formula; symmetry; case; functional; remark; result
HfZrO4; No. 2; Ba at the Hf position, chemically ordered alloy; r²SCAN; -; "barium Bader net charge at a total defect charge of 0 1.57 e; barium Bader net charge at a total defect charge of -2 1.52 e"
SiH2CH3 adsorbed on Si-terminated tetragonal MoSi2(112) precovered with 2.4 (CH3)3CN per nm²; -; 1.65 nm² cell; optB88-vdW//rev-vdW-DF2; "the same calculation in rev-vdW-DF2 missed its lab check on clean surfaces; the clean surface's cell may differ in width"; change in adsorbate binding energy from the clean surface (positive = weakened, negative = strengthened) 0.53 eV
a free-standing (101) film of 5 cation layers cut from polar orthorhombic (Pca21) ZrO2; -; polar axis c, bare; r2SCAN+rVV10; "not checked against measurements; it may have no barrier to the lower form; only metastable"; "cation interlayer distance d_1,2, counted from the positive polar face 1.848 Å; cation interlayer distance d_2,3, counted from the positive polar face 1.719 Å; cation interlayer distance d_3,4, counted from the positive polar face 1.812 Å; cation interlayer distance d_4,5, counted from the positive polar face 1.713 Å"
bare Ru(0001); -; band of the umbrella of CH3 bonded to In (2 modes per cell) at the reacting site after the step InMe3 → InMe2* + Me*, 1.0 nm² cell; GGA-PBEsol; "such values missed their lab check in r2SCAN+rVV10; the product may have lower forms"; intensity-weighted centroid of the harmonic frequencies 1076 cm^-1
aqueous reaction SnF3-OSi(OH)3 + HF (Sn–O cleavage, Sn silicate cluster model); -; 1 M etchant, 3 more waters treated explicitly, bond from the metal to the incoming group forms first; ωB97M-V/SMD//B3LYP-D4; "this method missed its lab check; includes the metal's uptake of water; the metal may hold too few waters; forms with a further bridge, which can be much lower, were left out"; ΔG(separated reactants → product complex) at 25 °C -125.1 kJ/mol
surface of amorphous InGaZnO4, initially bare, with 12.0 HCl per nm² added; -; recoil ejection of Ga(OH2) from the surface, 20.41 eV center-of-mass recoil of Ga(OH2) along the outward normal, with its Ga atom 6.90 Å below the highest atom and 4 Ga-O bonds to the substrate, cell area 1.16 nm², T = 0 K, one trajectory; r2SCAN molecular dynamics; "may be off, as the trajectory didn't conserve energy well; a learned potential made the glass"; "emission angle θ with respect to the surface normal as the GaCl(OH)2 comes clear 9 deg; parallel kinetic energy E∥ of GaCl(OH)2 on clearing the surface 0.18 eV; ro-vibrational KE of GaCl(OH)2 upon detachment from the surface 2.35 eV; slab kinetic energy as GaCl(OH)2 clears the surface 2.61 eV; greatest atomic displacement in the substrate at the instant the recoiling GaCl(OH)2 escapes 5.96 Å"
gas-phase abstraction reaction of F atoms with Hf(CH3O)4 to give Hf(CH3O)3(HCHO) and HF; -; -; transition-state theory with Eckart tunneling on r2SCAN-D4//ωB97X-D3(BJ); "not checked against measurements; in ωB97M-V at 300 °C it's limited by collisions, so only an upper bound; overstated, as the saddle lies below the reactants"; "log10 k at 100 °C (high-pressure limit, k in cm³ molecule⁻¹ s⁻¹) -9.3; log10 k at 200 °C (high-pressure limit, k in cm³ molecule⁻¹ s⁻¹) -9.2; log10 k at 300 °C (high-pressure limit, k in cm³ molecule⁻¹ s⁻¹) -9.2; log10 k at 400 °C (high-pressure limit, k in cm³ molecule⁻¹ s⁻¹) -9.2"
near-interface V_Al, SiO2 on the polar faces of Al0.25Ga0.75N; -; 3.9 Å deep in Al0.25Ga0.75N from interface 2, the N-polar (000-1) face of Al0.25Ga0.75N in contact with SiO2, 4-fold N coordinated; HSE; "one site in one model; the defect moves or rebonds away from this site"; "total spin moment in charge state +2 1 μB; smallest N-N interatomic distance across the vacant site (charge state +2) 1.42 Å; Hirshfeld spin moment of the N atom carrying the most spin, charge state +2 0.58 μB"